DD-r²SCAN + one-dimensional multiphonon theory with HSE06 coupling run on anatase TiO2 in I41/amd, vanadium (V, which isn't a vacancy) on Ti's site, net spin 1 μB at charge 0 and 2 μB at charge -1 (remark: the host also self-traps holes; from an extrapolated curve; other routes probably dominate; depends on where the coupling is taken; such values missed their lab check badly, and real capture can be far faster) finished: direct NMP hole capture cross section, 300 K, charge state -1 = 1.7e-23 cm²
HISS + one-dimensional multiphonon theory with HSE06 coupling run on C in Fd-3m, interstitial B, net spin 0 μB at charge -1 and 1 μB at charge -2, in a metastable form at charge -1 (remark: the same atoms are lower as another defect; a lower electronic state was found; such values missed their lab check badly, and real capture can be far faster) finished: σn(T = 300 K) for direct multiphonon capture of an electron at a defect of charge -1 = 4.9e-19 cm²
HSE06 + one-dimensional multiphonon theory run on monoclinic ZrO2 in P21/c, Cu on Zr's site, net spin 1 μB at charge 0 and 0 μB at charge -1 (remark: the spin is unsure; a lower electronic state was found; the host also self-traps holes; from an extrapolated curve; near or past the s-wave limit, so it only shows fast capture; such values missed their lab check badly, and real capture can be far faster) finished: direct NMP hole capture cross section, 300 K, charge state -1 = 3.1e-14 cm², direct NMP hole capture cross section, 150 K, charge state -1 = 7e-14 cm², direct NMP hole capture cross section, 450 K, charge state -1 = 1.9e-14 cm², Cp (300 K, direct multiphonon capture, defect charge q = -1 before capture) = 2e-07 cm³/s, Ea of the hole-capture cross-section σp(T) around 300 K (initial charge state q = -1) = -0.03 eV
r²SCAN + one-dimensional multiphonon theory with HSE06 coupling run on gallium nitride, arsenic at the nitrogen position complexed with arsenic at the nitrogen position, net spin 0 μB at charge +2 and 1 μB at charge +1 (remark: other routes probably dominate; such values missed their lab check badly, and real capture can be far faster) finished: σn(T = 300 K) for direct multiphonon capture of an electron at a defect of charge +2 = 8e-20 cm²
HISS + one-dimensional multiphonon theory with HSE06 coupling run on rutile GeO2 in P42/mnm, Ir on Ge's site, net spin 1 μB at charge 0 and 0 μB at charge -1 (remark: other routes probably dominate; such values missed their lab check badly, and real capture can be far faster) finished: direct NMP hole capture cross section, 300 K, charge state -1 = 1.6e-24 cm²
DD-r²SCAN + one-dimensional multiphonon theory with HSE06 coupling run on ordered Hf0.5Zr0.5O2 in #7, germanium at the hafnium position, net spin 0 μB at charge 0 and 1 μB at charge -1 (remark: one charge is never the lowest (negative U); one vibration describes it poorly; from an extrapolated curve; such values missed their lab check badly, and real capture can be far faster) finished: σn(T = 300 K) for direct multiphonon capture of an electron at a defect of charge 0 = 2e-15 cm²
HSE06 + one-dimensional multiphonon theory run on h-boron nitride, interstitial hydrogen, net spin 1 μB at charge 0 and 0 μB at charge -1 (remark: one charge is never the lowest (negative U); from an extrapolated curve; such values missed their lab check badly, and real capture can be far faster) finished: σn(T = 300 K) for direct multiphonon capture of an electron at a defect of charge 0 = 2.4e-20 cm², σn(T = 150 K) for direct multiphonon capture of an electron at a defect of charge 0 = 8.8e-21 cm², σn(T = 450 K) for direct multiphonon capture of an electron at a defect of charge 0 = 9.6e-20 cm², nonradiative electron capture coefficient at room temperature, direct multiphonon emission, for a center initially in charge state 0 = 2.6e-13 cm³/s, apparent activation energy for thermally activated electron capture, from σn(T) near 300 K, capture at charge 0 = 0.07 eV
r²SCAN + one-dimensional multiphonon theory with HSE06 coupling run on antiferrodistortive strontium titanate, manganese at the titanium position, net spin 4 μB at charge -1 and 5 μB at charge -2 (remark: the carrier changes its orbital on the way; one charge would lose its carrier to a band; depends on the cell's size; may include a distortion of the host itself; from an extrapolated curve; such values missed their lab check badly, and real capture can be far faster) finished: σn(T = 300 K) for direct multiphonon capture of an electron at a defect of charge -1 = 1e-20 cm²
HISS + one-dimensional multiphonon theory with HSE06 coupling run on 4H-SiC in P63mc, Mg on Si's site next to Mg on Si's site, on the hexagonal site of Si and the quasi-cubic site of Si, net spin 2 μB at charge 0 and 3 μB at charge -1, in a metastable form at charge 0 (remark: may be a broken-symmetry spin state; the spin is unsure; from an extrapolated curve; near or past the s-wave limit, so it only shows fast capture; such values missed their lab check badly, and real capture can be far faster) finished: direct NMP hole capture cross section, 300 K, charge state -1 = 1e-13 cm²
r²SCAN + one-dimensional multiphonon theory with HSE06 coupling run on monoclinic HfO2 in P21/c, S on O's site next to a vacancy of O, on the O site with 3 Hf neighbours at a mean 2.08 Å and the O site with 3 Hf neighbours at a mean 2.08 Å, net spin 0 μB at charge +2 and 1 μB at charge +1, in a metastable form at charge +1 (remark: it has rearranged away from the named sites; from an extrapolated curve; near or past the s-wave limit, so it only shows fast capture; depends on where the coupling is taken; such values missed their lab check badly, and real capture can be far faster) finished: σn(T = 300 K) for direct multiphonon capture of an electron at a defect of charge +2 = 1.6e-13 cm²
r²SCAN + one-dimensional multiphonon theory with HSE06 coupling run on aluminum nitride, nitrogen self-interstitial, net spin 2 μB at charge +1 and 1 μB at charge 0 (remark: such values missed their lab check badly, and real capture can be far faster) finished: direct NMP hole capture cross section, 300 K, charge state 0 = 4e-17 cm²